monoclinic HfO2, Ti_Hf-N_i, charge 0, spin 1/2, about C1 symmetry, nucleus: O with 1 Ti at 2.04 Å and 2 Hf at 2.04 Å, 2.61 Å from the atom with the most spin by r²SCAN on HSE06 geometries (remark: this charge is never the stable one; in a test radical the isotropic part was over 25% off the all-electron value) → ¹⁷O isotropic hyperfine coupling constant -8.67 MHz, ¹⁷O anisotropic HFCC A_aniso (A∥ = A_iso + 2A_aniso) -4.46 MHz
corundum (Al2O3), Ca_Al-Cu_i, charge +2, spin 1, about C1 symmetry, nucleus: O with 1 Cu at 1.92 Å and 4 Al at 1.95 to 2.11 Å, 1.92 Å from the atom with the most spin by PBEsol on HSE06 geometries → ¹⁷O isotropic hyperfine coupling constant -15.3 MHz, ¹⁷O anisotropic HFCC A_aniso (A∥ = A_iso + 2A_aniso) -14.9 MHz, ¹⁷O NQCC -3.57 MHz, Voronoi atomic spin population ρ 0.169 electrons